First-principles data

Compound, Symmetry, Case, Theory, Remark, Result, expt.
Au, Fm-3m, "neutral interstitial carbon, supercell of 27 atoms", DFT-PBE, "doubtful: the k-mesh, or the interpolation on it, may be too coarse", density of states within about 0.4 eV of the Fermi energy 0.344 states/eV per atom, -
wurtzite CdSe(10-10) surface, -, film thickness 11.2 Å, HSE06@PBE, -, calculated E_g (direct) 1.944 eV, bulk CdSe (P63mc): band gap 1.7 eV (300 K)
HfZrSe4, R-3m, "(11-20) surface, 7.4 Å film", DFT-PBEsol, -, average nearest-neighbor distance 2.624 Å; slab thickness between the outermost nuclei 5.333 Å; minimum nearest-neighbour distance 2.603 Å, -
Al5PSbAs3, Cm, -, DFT-PBEsol, -, ρ 3.615 g/cc; average nearest-neighbor distance 2.447 Å; unit-cell parameter a 21.10 Å; cell parameter along the b axis 4.056 Å; unit-cell parameter c 5.716 Å; cell angle beta (conventional cell) 105.7 degrees, -
Cu2GaAl2, P3m1, "(11-20) surface, 4.1 Å film", DFT-PBEsol, doubtful, density of states within about 0.2 eV of the Fermi energy 0.330 states/eV per atom, -
Co6Cu, R-3m, -, DFT-PBEsol, -, unit-cell parameter a 2.455 Å; unit-cell parameter c 42.37 Å; ρ 9.394 g/cc; average nearest-neighbor distance 2.427 Å; minimum nearest-neighbour distance 2.415 Å, -
Al5As2PSb2, C2, -, DFT-r2SCAN, doubtful: it includes the strain energy of another functional's geometry, ΔH_mix relative to Al5As3Sb2 (C2) and Al5P3Sb2 (C2) 0.649 meV atom⁻¹, -
PtPdSi, C2/m, "Au substituting for Pd, 1 in 8", PET-OMAD-S (machine-learned potential), doubtful, substitutional energy 1.27 eV, -